CsBaSb (Pnma), interstitial H
functional: the study of a defect in DD-RSH-CAM (on r2SCAN+rVV10's structures)
E_C − E_D (DD-RSH-CAM): 1.05 eV
DD-RSH-CAM acceptor transition level of the defect relative to the valence band maximum: 1.19 eV
DD-RSH-CAM energy separation between the deepest defect level and the nearer of the VBM and CBM: 1.05 eV